DFT results

| Crystal | Space group | Theory | Result |
|---|---|---|---|
| Sc3AsTe | P21/m | r²SCAN | elastic constant (C44) 49.5 GPa; elastic constant (C55) 39.4 GPa; elastic constant (C66) 56.5 GPa; elastic constant (C15) 4.2 GPa; elastic constant (C25) -0.3 GPa; elastic constant (C35) -5.6 GPa |
| TiAgIn2 | P4/mmm | r²SCAN | elastic constant (C11) 151 GPa; elastic constant (C12) 52.2 GPa; elastic constant (C13) 75.8 GPa; elastic constant (C33) 112 GPa; elastic constant (C44) 46.8 GPa; elastic constant (C66) 42.5 GPa |
| MnSn(PO4)2 | P21/m | r²SCAN+U | elastic constant (C44) 40.7 GPa; elastic constant (C55) 38.1 GPa; elastic constant (C66) 28.7 GPa; elastic constant (C15) 1.9 GPa; elastic constant (C25) -3.8 GPa; elastic constant (C35) 17.6 GPa |
| Y4Al4O11 | P1 | r²SCAN | elastic constant (C44) 158 GPa; elastic constant (C55) 138 GPa; elastic constant (C66) 95.5 GPa; elastic constant (C14) 2.0 GPa; elastic constant (C15) -3.5 GPa; elastic constant (C16) 9.1 GPa |
| Sc5NCl8 | C2/m | r²SCAN | elastic constant (C11) 46.0 GPa; elastic constant (C12) 15.3 GPa; elastic constant (C13) 25.5 GPa; elastic constant (C22) 105 GPa; elastic constant (C23) 24.0 GPa; elastic constant (C33) 78.3 GPa |
| Mg4Pd2PtAg | R-3m | r²SCAN | elastic constant (C11) 167 GPa; elastic constant (C12) 76.5 GPa; elastic constant (C13) 57.7 GPa; elastic constant (C33) 182 GPa; elastic constant (C44) 26.3 GPa; elastic constant (C14) -24.1 GPa |
| V4Mo3Sn | P4/mmm | r²SCAN | elastic constant (C11) 326 GPa; elastic constant (C12) 164 GPa; elastic constant (C13) 152 GPa; elastic constant (C33) 323 GPa; elastic constant (C44) 73.6 GPa; elastic constant (C66) 107 GPa |
| YHf2Ni9 | R-3m | r²SCAN | elastic constant (C11) 292 GPa; elastic constant (C12) 135 GPa; elastic constant (C13) 119 GPa; elastic constant (C33) 317 GPa; elastic constant (C44) 67.7 GPa; elastic constant (C14) 12.0 GPa |
| Sr7CaPd2O12 | R32 | r²SCAN | elastic constant (C11) 174 GPa; elastic constant (C12) 70.3 GPa; elastic constant (C13) 64.0 GPa; elastic constant (C33) 227 GPa; elastic constant (C44) 63.8 GPa; elastic constant (C14) 5.8 GPa |
| Mn2CoPd9 | P4/mmm | r²SCAN | elastic constant (C11) 210 GPa; elastic constant (C12) 150 GPa; elastic constant (C13) 143 GPa; elastic constant (C33) 214 GPa; elastic constant (C44) 84.8 GPa; elastic constant (C66) 92.4 GPa |
| Hf4N3 | C2/m | r²SCAN | elastic constant (C11) 418 GPa; elastic constant (C12) 99.5 GPa; elastic constant (C13) 177 GPa; elastic constant (C22) 460 GPa; elastic constant (C23) 136 GPa; elastic constant (C33) 381 GPa |
| FeTi5(PO4)6 | P1 | r²SCAN+U | elastic constant (C11) 162 GPa; elastic constant (C12) 119 GPa; elastic constant (C13) 108 GPa; elastic constant (C22) 189 GPa; elastic constant (C23) 101 GPa; elastic constant (C33) 216 GPa |
| YSc2PtAu2In3 | Amm2 | r²SCAN | elastic constant (C11) 107 GPa; elastic constant (C12) 92.4 GPa; elastic constant (C13) 90.2 GPa; elastic constant (C22) 178 GPa; elastic constant (C23) 72.8 GPa; elastic constant (C33) 174 GPa |
| CaMn2C2 | Fddd | r²SCAN | elastic constant (C11) 213 GPa; elastic constant (C12) 76.2 GPa; elastic constant (C13) 104 GPa; elastic constant (C22) 239 GPa; elastic constant (C23) 42.8 GPa; elastic constant (C33) 215 GPa |
| Ir2PtZn4 | Cmmm | r²SCAN | elastic constant (C11) 255 GPa; elastic constant (C12) 153 GPa; elastic constant (C13) 140 GPa; elastic constant (C22) 303 GPa; elastic constant (C23) 96.2 GPa; elastic constant (C33) 279 GPa |
| YRu2Si2 | I4/mmm | r²SCAN | elastic constant (C11) 291 GPa; elastic constant (C12) 123 GPa; elastic constant (C13) 97.9 GPa; elastic constant (C33) 235 GPa; elastic constant (C44) 77.9 GPa; elastic constant (C66) 127 GPa |